At the r²SCAN level, diffusion of the interstitial F along the Σ3 (111)[1-10] symmetric tilt grain boundary in CsCl-type NiAl (remark: not checked against measurements; some host atoms leave their sites in the lowest form) shows a segregation energy from the same defect in bulk NiAl (negative if bound) of -1.61 eV.